First-principles data

Li3CuAl2O4F2 in R-3m, No. 166
functional: DFT (r2SCAN)
high-frequency dielectric constant ε∞ used in the polaron model: 3.43
total (electronic + ionic) dielectric constant used for polaron modeling: 9.5
mean longitudinal optical phonon energy ħω_LO: 83 meV